First-principles data

DFT-PBE gives ordered Hf0.25Ti0.75O2 (C2/m) (+2% biaxial (100) strain at constant perpendicular cell length) (remark: doubtful) a conduction-band effective mass of 0.97 m0.